[HSE06] K4 O3 Zn1 (space group P1̄): theoretical Eg^dir = 3.24 eV, theoretical band gap in the presence of spin-orbit coupling = 3.24 eV
[HSE06] Ag1 F6 Rb1 Tl1 (space group C2): theoretical Eg^dir = 3.13 eV, theoretical band gap in the presence of spin-orbit coupling = 3.09 eV
[HSE06] Br6 Sn1 Tl1 V1 (space group P312): theoretical Eg^dir = 1.01 eV, theoretical band gap in the presence of spin-orbit coupling = 0.86 eV
[HSE06] O8 Pt3 Sr2 (space group C2/m): theoretical Eg^dir = 2.93 eV, theoretical band gap in the presence of spin-orbit coupling = 2.90 eV, theoretical direct band gap with SOC = 2.99 eV
[r²SCAN] Ca2 Ga1 Ir1 O6 (space group C2/m): theoretical Eg^dir = 0.23 eV
[HSE06] Pb1 S4 Si1 Sr1 (space group P2₁/m): theoretical Eg^dir = 3.09 eV, theoretical band gap in the presence of spin-orbit coupling = 2.65 eV, theoretical direct band gap with SOC = 2.73 eV
[HSE06] K1 Ni1 O4 P1 (space group Pna2₁): theoretical Eg^dir = 4.75 eV
[HSE06] Ag1 In1 Mg2 S4 (space group I4̄2m): theoretical Eg^dir = 2.82 eV, theoretical band gap in the presence of spin-orbit coupling = 2.80 eV